First-principles data

1. SiGe (#15), neutral Si-site vacancy, supercell size: 32 atoms: r²SCAN electronic DOS in a window of about ±0.4 eV centered on the Fermi energy 0.172 states/eV per atom
2. ZrTiN2 (#166), neutral Ti-site vacancy, 32-atom supercell, referenced to the pure elements: MACE-MPA-0 (machine-learned potential) ΔEf 3.47 eV
3. Cd2SSe (#31): LAK (remark: doubtful: it includes the strain energy of another functional's geometry) heat of formation -0.87 eV atom⁻¹
4. NbWS2Se2 (#156), Mo replacing W, site fraction 1/4: rSCAN electronic DOS in a window of about ±0.4 eV centered on the Fermi energy 0.371 states/eV per atom